[r²SCAN] Sc3Mg2Tc in P-3m1, #164: net spin moment = 0.00 μ_B/atom
[r²SCAN] Fe2Co3Al in Cmmm: calculated density = 7.66 g/cm³, energy above the convex hull of competing phases = 16 meV/atom, cohesion energy = 4.83 eV/atom, density of states at the Fermi level = 0.17 per eV per atom
[Boltzmann equation in r2SCAN+rVV10, with Zn's mass set to 112.4] Cu2ZnGeTe2Se2 in C2, #5, temperature: 300, mass of: Zn, mass: 112.4: average lattice thermal conductivity at 300 K (BTE, r2SCAN) with the atomic mass of one element changed = 6.38 W m-1 K-1, phonon thermal conductivity κph in the highest-κ direction at 300 K, from the Boltzmann equation with r2SCAN and a modified mass for one element = 6.59 W m-1 K-1, r2SCAN BTE phonon thermal conductivity κph in the direction of poorest heat conduction at 300 K, with one element assigned a different mass = 6.23 W m-1 K-1, lattice thermal conductivity anisotropy κ_max/κ_min at 300 K with one element's mass changed (BTE, r2SCAN) = 1.06, isotopically pure average lattice thermal conductivity at 300 K (r2SCAN, BTE, one element's mass changed) = 6.49 W m-1 K-1, mean phonon Γ/ω at 300 K (r2SCAN BTE, atomic mass of one species altered) = 1.92 %
[r2SCAN+U] magnesium chromate (MgCrO4) in Cmcm, #63: G = 48 GPa, E = 118 GPa
[r²SCAN] LaCuTe2 in R-3m, #166: atomic volume = 41.0 Å³ per atom
[Boltzmann equation in r2SCAN] LaCrTeO6 in P-31c, #163 (remark: without scattering by spins): lattice thermal conductivity anisotropy ratio κ_max/κ_min at 300 K (BTE, r2SCAN) = 1.38, 300 K lattice thermal conductivity (LTC) in the lowest-κ direction from r2SCAN Boltzmann transport calculations = 6.16 W m-1 K-1, directionally averaged lattice contribution to the thermal conductivity at 300 K (DFT, r2SCAN) = 7.74 W m-1 K-1
[r²SCAN] Na3Pt7B2(10-14) surface in R-3m, #166: surface energy σ = 1.24 J/m2
[phonons alone in PBEsol, with the spins held in order, at 300 K] Fe2Ge in P-62m, #189: phonon-limited electron mean free path at 300 K = 12.3 nm, phonon contribution to the electrical resistivity at 300 K = 24.55 μΩ cm
[isotropic Eliashberg theory in r2SCAN] Ho4GaGe3 in Pmm2: isotropic Eliashberg Tc = 0.0 K
[r²SCAN] CrNi9Ge2 in P4/mmm, #123: G = 93 GPa, E = 242 GPa
[r2SCAN+DMFT at 600 K with a fixed double counting, paramagnetic, with an assumed rate for phonons] Mn5Fe in Cmmm: dc resistivity ρ at T = 600 K (DMFT) = 103 μΩ cm, paramagnetic-state thermoelectric power at 600 K from dynamical mean-field theory = -1 uV/K
[r²SCAN] Sc5O in C2/c, (201) surface: surface energy σ = 1.30 J/m2